Simulation summary

optB86b-vdW run on ordered Mg₀.₂₅Zn₀.₇₅O (space group Cmmm, No. 65), neutral O vacancy (next to 1 Mg and 5 Zn), 32-atom cell, from the pure elements (remark: doubtful: it includes the strain energy of another functional's geometry) finished: formation energy = 4.67 eV
DFT-HSE06 run on CoRu₅ (space group R32, No. 155), neutral Co vacancy, 24-atom cell, Ru-rich (remark: doubtful: it includes the strain energy of another functional's geometry) finished: formation energy = 2.85 eV
DFT-r2SCAN run on Zn₄HgMg₃Te₈ (space group P3m1, No. 156), neutral Zn antisite on the Mg site (site 2 of 3), 48-atom cell, from the pure elements finished: formation energy = 0.96 eV
PET-OMat-S (machine-learned potential) run on AgY₂NaSe₄ (space group P2/m, No. 10), neutral Ag antisite on the Se site (next to 1 Ag, 2 Na and 3 Y), 32-atom cell, from the pure elements finished: formation energy = 3.44 eV
MACE-MPA-0 (machine-learned potential) run on Zn₄IrY (space group F-43m, No. 216), neutral Ir antisite on the Zn site, 24-atom cell, from the pure elements finished: formation energy = 0.39 eV
DFT-HSE06 run on La2Fe2GeSi (space group P4mm), neutral Fe-on-Ge antisite, 24-atom cell, from the pure elements (remark: doubtful: it includes the strain energy of another functional's geometry) finished: formation energy = -5.85 eV
DFT-HSE06 run on AlMg₂Ca₃ (space group Cmmm, No. 65), neutral Al vacancy, 36-atom cell, from the pure elements (remark: doubtful: it includes the strain energy of another functional's geometry) finished: formation energy = 0.65 eV
rVV10 run on PdF5 (space group C2/c), neutral F interstitial, 36-atom cell, Pd-rich finished: formation energy = 1.90 eV
SevenNet-0 (machine-learned potential) run on CoRu₂Cr (space group P4/mmm, No. 123), neutral Ru antisite on the Co site, 32-atom cell, from the pure elements (remark: doubtful: it relaxed to a cell whose proportions differ from the given one's by over 8%) finished: formation energy = -0.03 eV
DFT-r2SCAN run on KAg2VO4 (space group I-42m), neutral V-on-Ag antisite, 32-atom cell, from the pure elements finished: formation energy = -1.50 eV
HSE06+D3(BJ) run on Zr3TiTe8 (space group C2/m), neutral F interstitial, 24-atom cell, from the pure elements (remark: doubtful: it includes the strain energy of another functional's geometry) finished: formation energy = -2.01 eV
PET-OMat-S (machine-learned potential) run on IrMgSrGe₂ (space group I-4m2, No. 119), neutral Ge antisite on the Ir site, 25-atom cell, from the pure elements finished: formation energy = 0.31 eV
r²SCAN-L run on LaGeI (space group P-3m1, No. 164), neutral Ge vacancy, 24-atom cell, from the pure elements (remark: doubtful: it includes the strain energy of another functional's geometry) finished: formation energy = 0.26 eV
MACE-MPA-0 (machine-learned potential) run on In₂Sr₈P (space group P-1, No. 2), neutral Sr vacancy (8-fold site), 33-atom cell, from the pure elements finished: formation energy = 0.82 eV
DFT-PBEsol run on Ta6PtSn (space group Pm-3), neutral Pt-on-Sn antisite, 32-atom cell, from the pure elements finished: formation energy = -1.78 eV
DFT-r2SCAN run on GaY₄TeSe₂ (space group P2/m, No. 10), neutral Y vacancy (next to 1 Ga, 3 Se and 2 Te), 32-atom cell, from the pure elements finished: formation energy = 1.88 eV
DFT (LDA) run on In₉Sc₂Ca (space group P4/mmm, No. 123), neutral interstitial H, 24-atom cell, from the pure elements (remark: doubtful: it includes the strain energy of another functional's geometry) finished: formation energy = 0.14 eV
DFT-PBEsol run on Zn₂ScGe (space group P4/mmm, No. 123), neutral Sc antisite on the Ge site, 32-atom cell, from the pure elements finished: formation energy = 1.74 eV
DFT (LDA) run on Cu₂AgNi (space group I4/mmm, No. 139), neutral interstitial H, 32-atom cell, from the pure elements (remark: doubtful: it includes the strain energy of another functional's geometry) finished: formation energy = -0.26 eV
PET-OMat-S (machine-learned potential) run on Nb2Al (space group I4/mcm), neutral Nb vacancy, 24-atom cell, Nb-rich finished: formation energy = 3.02 eV
PET-MAD-S 1.6 (machine-learned potential) run on AuAg2 (space group I4/mmm), neutral Au vacancy, 27-atom cell, Au-rich finished: formation energy = 0.79 eV
DFT-r2SCAN run on AlGa₃P₂As₂ (space group Fmm2, No. 42), neutral Ga vacancy (site 1 of 2), 32-atom cell, from the pure elements finished: formation energy = 4.33 eV
AM05 run on Ni3Au3InSn5 (space group P3m1), neutral Au vacancy (site 1 of 3), 36-atom cell, from the pure elements (remark: doubtful: it includes the strain energy of another functional's geometry) finished: formation energy = 1.22 eV
MACE-MPA-0 (machine-learned potential) run on Sb₃Te₂ (space group R-3m, No. 166), neutral Sb antisite on the Te site, 65-atom cell, Te-rich (remark: doubtful: it relaxed to a cell whose proportions differ from the given one's by over 8%) finished: formation energy = 0.71 eV